We ran r2SCAN on ZrO$_2$ (space group P4$_2$/nmc, #137) (tetragonal cell, [110] tension, otherwise stress-free) (remark: past the first instability in r2SCAN) and found that its lowest phonon frequency at 5% tensile strain (small-supercell wavevectors, translational modes excluded, negative if imaginary) is 0.54 THz, its lowest phonon frequency at 10% tensile strain (small-supercell wavevectors, translational modes excluded, negative if imaginary) is -2.58 THz, its lowest phonon frequency at 15% tensile strain (small-supercell wavevectors, translational modes excluded, negative if imaginary) is -4.59 THz, its lowest phonon frequency at 25% tensile strain (small-supercell wavevectors, translational modes excluded, negative if imaginary) is -8.23 THz and its lowest phonon frequency at 40% tensile strain (small-supercell wavevectors, translational modes excluded, negative if imaginary) is -15.53 THz.
We ran HSE06 on r²SCAN geometries on Si migration by the interstitial mechanism in V2N (space group P-31m) (remark: not checked against measurements; a hybrid on so coarse a k-mesh is unreliable in a metal) and found that its migration energy in the (001) plane is 2.44 eV.
When Ge-Si bond oxidation in an aqueous medium with HO$_2$⁻ as the oxidant (SiGe represented by a Ge(SiH$_3$)(OH)F-SiH$_3$ cluster) (multistep oxidation in 1 M etchant with 3 extra explicit solvent waters) is calculated with ωB97M-V/SMD//B3LYP-D4 (remark: this method missed its lab check; ωB97M-V's barriers for Ge and SiGe are far above those from measured etch rates), the activation free energy at 25 °C (largest rise from the reactants or any earlier minimum, on or off the pathway) is 54.2 kJ/mol and the log10 of the pseudo-first-order Eyring rate constant per bond in s⁻¹ at 25 °C and 1 mol/L etchant is 3.3.
We ran PBEsol ΔSCF on r²SCAN+rVV10 geometries on an N atom (in a molecule with no bond to the surface; bonded to 2 C and Si; accepting an H bond from O; one of 2 alike) of intact adsorbed SiH2(NMe2)2 on α-cristobalite SiO$_2$(101) surface with 4.9 single silanol groups per nm² (coverage 0.61 × 10¹⁴ cm⁻²) (remark: its lab check passed, but had no case like this) and found that its N 1s binding energy (referenced to the vacuum level of the adsorbate-free surface, calibrated to one measured line) is 404.82 eV.
When (111)-oriented polar orthorhombic HfO$_2$ (space group Pca2_1) between short-circuited (0001)-oriented ruthenium electrodes (6 cation planes thick, hcp Ru strained to fit the film, abrupt single-domain model, polarization counted from cubic fluorite, with 1/2 O removed and 1/2 F added for each outermost cation at its top interface, polarized away from the top interface, at the interface that the polarization points toward) is calculated with r²SCAN+rVV10 (remark: not checked against measurements), the areal density of O(film)–Ru(electrode) contacts is 6.7 per nm², the min. contact length (film O to electrode Ru) is 2.04 Å, the ⟨d⟩ of O(film)–Ru(electrode) contacts is 2.10 Å, the areal density of Hf(film)–Ru(electrode) contacts is 31.2 per nm², the min. contact length (film Hf to electrode Ru) is 2.95 Å and the ⟨d⟩ of Hf(film)–Ru(electrode) contacts is 3.34 Å.
We ran r²SCAN+rVV10 on the short-circuited Ru/wz-Al$_{0.67}$Sc$_{0.33}$N/Ru heterostructure with all layers (0001)-oriented (8 cation planes thick, ordered alloy with zigzag chains of the rarer cation, hcp Ru strained to fit the film, abrupt single-domain model, with 1 N added for each outermost cation at its top interface, polarized toward the top interface, planes counted from the interface that the polarization points away from) (remark: not checked against measurements) and found that its out-of-plane component of the cation–anion relative polar displacement for cation layer 7 is 0.51 Å and its out-of-plane component of the cation–anion relative polar displacement for cation layer 8 is 0.52 Å.
When the exit-channel complex of the gas-phase RuCl2(CO)3 + Al(CH3)3 → Ru(CH3)Cl(CO)3 + Al(CH3)2Cl ligand exchange (singlet spin state) is calculated with PBE0-D3(BJ)//ωB97X-D3(BJ) (remark: not checked against measurements), the enthalpy relative to the separated reactants at 298 K is -244.1 kJ/mol.
We ran r²SCAN+rVV10 on a bilayer of BiTeBr (Te-Bi-Br from the bottom) in AbC AcB stacking (atomic planes listed from the bottom, A/B/C for anions and a/b/c for cations) (remark: not checked against measurements) and found that its VBM relative to the vacuum level above (at 0.24 of the way from Γ to K) is -6.755 eV, its VBM weight on layer 1 from the bottom is 4 %, its VBM weight on layer 2 from the bottom is 96 %, its Γ-valley conduction band edge E$_c$ relative to the vacuum level on the upper side is -5.546 eV, its fraction of the CBM state localized on layer 1 from the bottom is 94 % and its fraction of the CBM state localized on layer 2 from the bottom is 6 %.
We ran r2SCAN on interstitial gallium near the interface between amorphous HfO$_2$ and the underlying amorphous In$_3$GaZn$_2$O$_8$ (2.6 Å into the amorphous In3GaZn2O8 from interface 2, bonded to 4 O at charge +3) (remark: one site in one model; shallow levels aren't counted; includes a wider rearrangement of the stack) and found that its Fermi-level-independent charge state in the band gap of amorphous In$_3$GaZn$_2$O$_8$ is 3 e.
When a W atom (bonded to 6 F, and to As of the surface) of intact adsorbed WF6 on bare GaAs(110) (coverage 0.74 per nm²) is calculated with PBEsol ΔSCF on r²SCAN+rVV10 geometries (remark: not checked against measurements; less sure, as electrons probably drifted into a level that the hole pulls down; less sure for a transition metal in a compound), the W 4f7/2 XPS peak shift in binding energy, referenced to W with 6 bonded F neighbours in WF$_6$ vapour is -4.60 eV.
We ran r2SCAN on the Ti$_{\mathrm{Hf}}$–Mg$_{\mathrm{Hf}}$ center in monoclinic HfO$_2$ (space group P2$_1$/c, #14) (energetically preferred configuration in each charge state) (remark: not checked against measurements) and found that its lowest eigenvalue of the elastic dipole tensor in charge state 0 (positive for lattice expansion) is -12.5 eV, its intermediate principal elastic dipole component, charge 0 (sign convention: positive = expansive) is -6.7 eV and its largest eigenvalue of the defect force-dipole tensor at charge 0 (positive when the defect expands the lattice) is -2.1 eV.
When the band of the skeletal bend at Si bonded to three F and two Ru (mixed with the Ru-F stretch of F bonded to Ru and Si; the lower in wavenumber of 2 such; one mode per cell) at the reacting site before the step F* + SiF3* → SiF4 (earlier: SiF4 dissociates at its bond to F) on bare Ru(0001) surface (A$_{cell}$ = 1.0 nm²) is calculated with rev-vdW-DF2 (remark: not checked against measurements), the out-of-plane IR intensity per cell is 0.0 km/mol.
When the reaction of GeH$_3$OCH$_3$ with CH$_3$OH to form GeH$_2$(OCH$_3$)$_2$ and H$_2$ in the gas phase is calculated with transition-state theory with Eckart tunneling on PW6B95-D3(BJ)//ωB97X-D3(BJ) (remark: the same calculation in ωB97M-V missed its lab check on rates), the log10 rate constant (cm3 molecule-1 s-1, 100 °C, high-P limit) is -34.0, the log10 rate constant (cm3 molecule-1 s-1, 200 °C, high-P limit) is -29.9, the log10 rate constant (cm3 molecule-1 s-1, 300 °C, high-P limit) is -27.2 and the log10 rate constant (cm3 molecule-1 s-1, 400 °C, high-P limit) is -25.3.
We ran HSE06 on In on La's site in hexagonal La2O3 (space group P-3m1) and found that its d$_{min}$(In–O), q = +2 is 2.08 Å, its off-center displacement of In (charge state +2) is 0.55 Å, its d$_{min}$(In–O), q = 0 is 2.05 Å, its off-center displacement of In (charge state 0) is 0.44 Å, its d$_{min}$(In–O), q = -2 is 2.42 Å and its off-center displacement of In (charge state -2) is 0.25 Å.
We ran HSE06 on r²SCAN geometries on an O atom (bonded to 3 Ga; 2.81 Å from the defect) at an O vacancy (charge +2; the missing O was bonded to 2 Ga and 1 Zn; nearest metals Ga at 1.9 Å, Zn at 2.1 Å, Ga at 2.6 Å, Ga at 3.4 Å and Ga at 3.4 Å) in amorphous In-Ga-Zn oxide (In:Ga:Zn = 1:4:1) (remark: such values missed their lab check; a learned potential made the glass; includes a lasting rearrangement of the glass) and found that its ¹⁷O quadrupole coupling constant (C_Q) is 6.08 MHz.
We ran LDA on PBEsol geometries on nitrogen atoms inserted at random interstitial positions in Nb (space group Im$\bar{3}$m, #229) (6.0 for every 100 atomic sites of the perfect crystal) and found that its N(E$_F$) is 1.1 states/(eV atom).
We ran optB88-vdW//rev-vdW-DF2 on the reaction SiCl4* → SiCl3* + Cl* on Si-terminated TaSi2(10-12) precovered with 7.9 Cl per nm² (1.53 nm² cell) (remark: the same calculation in rev-vdW-DF2 missed its lab check on clean surfaces' barriers; the layer has a lower arrangement that the search missed; the barrier may be too high, as the path starts above the reactants' lowest state; the surface itself rearranges; counts from the reactant's rearranged layer; the top may be too high, as its layer is in a higher form than the reactant's; may include a further rebuilding of the surface; DFT didn't follow the whole path) and found that its E$_a$,app (from the gas-phase reactant) is 1.67 eV and its ΔE$_{TS}$ relative to the clean surface (gas-phase reference for both) is 1.65 eV.
When a Ga atom (bonded to 3 N at 1.97 to 2.07 Å and 1 Ga at 2.65 Å; 1.9 Å from the defect's centre; 4.5 Å into the GaN from the interface) (the lower in binding energy of 2 such) at an N vacancy (charge -1; 3.4 Å into the GaN from the interface) in a stack of SiO$_2$ on (1$\bar{1}$00)-oriented GaN is calculated with HSE06 ΔSCF (remark: atoms' shifts narrowly missed their lab check; one small model of the interface), the Ga 2p core-level shift (CLS) from the mean binding energy inside the GaN in the absence of the defect is -0.91 eV.
When Ru$_{\mathrm{i}}$ in ordered Ga$_{0.25}$Al$_{0.75}$P (space group P$\bar{4}$3m, #215) (alloy with an ordered atomic arrangement) is calculated with HSE06, the d$_{min}$(Ru–Al), q = +2 is 2.54 Å, the d$_{min}$(Ru–Al), q = +1 is 2.51 Å, the d$_{min}$(Ru–Al), q = 0 is 2.48 Å and the d$_{min}$(Ru–P), q = -2 is 2.49 Å.
We ran BEEF-vdW on rev-vdW-DF2 geometries on an ordered monolayer of the phosphonic acid C8H19O3P (R-PO(OH)2 → RPO3* + H2, R = octyl) on bare RuAl(110) surface (1-molecule cell, 3.99 molecules/nm²) (remark: not checked against measurements; r2SCAN+rVV10's magnetism here may be an artefact) and found that its ΔE$_{rxn}$ per molecule (vs uncoated surface + gas, negative if favourable) is -1.90 eV and its Φ$_{bare}$ is 4.91 eV.
When the H$_{\mathrm{i}}$–Mg$_{\mathrm{Al}}$ center in AlN (charge -1, spin 1/2, about Cs symmetry, nucleus: Al with 4 N at 1.87 to 1.92 Å and 1 H at 1.97 Å, 1.97 Å from the atom with the most spin, mean of 2 alike) is calculated with r²SCAN on HSE06 geometries (remark: this charge is never the stable one; the isotropic part lacks core polarization), the isotropic ²⁷Al HFCC is -10.9 MHz and the ²⁷Al anisotropic hyperfine constant b (A∥ = a + 2b) is 1.20 MHz.
We ran r²SCAN ΔSCF on r²SCAN+rVV10 geometries on a C atom (bonded to 2 H, O and C) of intact adsorbed EtOH on bare a-Al$_2$O$_3$ surface (coverage 0.90 × 10¹⁴ cm⁻²) (remark: not checked against measurements; one small patch, and a learned potential made the glass; at best metastable, as a reacted form is lower) and found that its C 1s core-level shift (CLS) vs. gas-phase EtOH C bonded to 2 H, O and C is 0.93 eV, its initial-state part of the C 1s shift (relative to C bonded to 2 H, O and C in gaseous EtOH) is 1.91 eV and its final-state (screening) part of the C 1s shift (relative to C bonded to 2 H, O and C in gaseous EtOH) is -0.98 eV.
When Ta diffusion along the Σ5 (310)[001] symmetric tilt grain boundary in bcc Mo is calculated with PBEsol (remark: the same calculation in r2SCAN missed its lab check), the Q ∥ [1$\bar{3}$0] (incl. any defect formation) is 3.54 eV.
When the Si-N bond-breaking reaction in wet etching of silicon nitride by aqueous HF plus H$_3$O⁺ (cluster model SiF$_3$-NHSiF$_3$) (3 extra explicit H2O, [preassociated etchant] = 1 M, associative mechanism) is calculated with LC-ωPBE-D3(BJ)/SMD//B3LYP-D4 (remark: this method missed its lab check; in ωB97M-V/SMD it lies below a neighboring minimum, so is no barrier from that side), the activation free energy ΔG‡ from the isolated reactants to TS1 at 25 °C (H transfer with formation of the Si-F bond) is 30.2 kJ/mol.